WC gives a 2D sheet of BiSbI₆ (in-plane εxx = εyy = +0.8%) an IP of 6.21 eV.
r2SCAN gives rhombohedral InB₄N₅ (No. 160) an electronic DOS in a window of about ±0.2 eV centered on the Fermi energy of 0.189 states/eV per atom.